Q: What does HSE06 give for substitutional Pd in silicon-I (charge -1, spin 1/2, about C1 symmetry, nucleus: Si with 4 Si at 2.34 to 2.36 Å, 3.88 Å from the atom with the most spin) (remark: not the lowest state that a search found; the ground state is unsure; rough, as it's sensitive to the k-mesh; the isotropic part lacks core polarization)?
A: The isotropic HFCC of ²⁹Si is -27.7 MHz and the anisotropic HF interaction constant b for ²⁹Si (defined by A∥ = a + 2b) is -3.87 MHz.